First-principles data

cubic EuO [Fm-3m, #225], ε = +1% along [111], all other strain components zero
functional: PBE
net magnetic moment μ: 3.48 μ_B/atom
expt.: unstrained EuO (rock-salt, Fm-3m): saturation moment per atom = 3.4 μB